{"compound": "Mn2F5", "space_group": "P-1", "method": "r2SCAN+U", "average volume per atom [Å³ per atom]": 13.3}
{"compound": "tetragonal C₆LuY₂", "space_group": "I4/mmm, tetragonal", "method": "r2SCAN, from the optical spectrum", "free-carrier plasma frequency ω_p [eV]": 7.03}
{"compound": "CrOCl", "space_group": "Pmmn", "method": "r2SCAN+U+rVV10", "remark": "the magnetic order is undecided", "total magnetic moment per atom [Bohr magnetons per atom]": 1.00}
{"compound": "tetragonal H₄I₂NNa", "space_group": "P4̄2m, tetragonal", "method": "r2SCAN+rVV10", "ρ [g/cm³]": 3.44, "formation energy with respect to competing phases [meV atom⁻¹]": 49, "atomization energy per atom [eV atom⁻¹]": 2.97}
{"compound": "hexagonal BiCl₄TlZr₂", "space_group": "P6̄m2, hexagonal", "method": "r2SCAN+rVV10, from the optical spectrum", "free-carrier plasma frequency ω_p [eV]": 4.86}
{"compound": "KNaBe2F6", "space_group": "P1", "system": "gap: HSE06, wavelength: 589, thickness: 500", "method": "r2SCAN+rVV10 with independent particles and HSE06's gap, where absorption reaches 1 per μm", "photon energy at α = 1 × 10⁴ cm⁻¹ [eV]": 9.48}
{"compound": "ThSi2-type YSi2", "space_group": "I41/amd", "method": "linear response in PBEsol", "λ": 0.73}
{"compound": "CHf₂S MAX phase", "method": "DFT-r2SCAN", "ΔH_f [eV atom⁻¹]": -1.49}
{"compound": "monoclinic Ca₂HoO₆Ta", "space_group": "P2₁/c, monoclinic", "method": "DFT-HSE06", "remark": "4f levels left out", "theoretical smallest direct gap [eV]": 5.73}
{"compound": "hexagonal BrOTl₃", "space_group": "P6₃/mmc, hexagonal", "method": "r2SCAN+rVV10", "total magnetic moment per atom [Bohr magnetons per atom]": 0.00}
{"compound": "monoclinic Lu₄Nb₃O₁₆Sb", "space_group": "C2, monoclinic", "method": "DFT-r2SCAN", "ρ [g/cm³]": 7.87, "formation energy with respect to competing phases [meV atom⁻¹]": 15, "atomization energy per atom [eV atom⁻¹]": 6.73}
{"compound": "cubic Lu₂O₇Pb₂", "space_group": "Fd3̄m, cubic", "system": "temperature: 300", "method": "Boltzmann equation in PET-MAD, on a structure that the potential relaxed and DFT didn't", "coherence (tunnelling) conductivity normalised to total κ_L at 300 K (BTE, MLIP force constants) [%]": 17, "fractional four-phonon scattering rate Γ_4/Γ_tot of heat-carrying phonons at 300 K from the Boltzmann transport equation (BTE) using an ML interatomic potential [%]": 5, "MLIP-BTE mean free path Λ_50 at 50% thermal conductivity accumulation at 300 K [nm]": 27.8}